Calculated properties

Calculations on an interstitial tungsten atom in Bi3SbTe6 [R-3m] (alloy with an ordered atomic arrangement) with DD-RSH-CAM yield a distance from the W atom to its nearest neighbour, Te (charge +3) of 2.81 Å, a distance from the W atom to its nearest neighbour, Sb (charge +2) of 2.74 Å, a distance from the W atom to its nearest neighbour, Sb (charge +1) of 2.70 Å and a distance from the W atom to its nearest neighbour, Sb (charge 0) of 2.67 Å.